DFT results

We ran LAK on gallium arsenide (GaAs) [P63/mmc, No. 194] and found that its average DOS within approximately ±0.2 eV of the Fermi level is 0.412 states/eV per atom and its total energy per atom referenced to the zinc-blende (B3) structure is 592.7 meV atom⁻¹.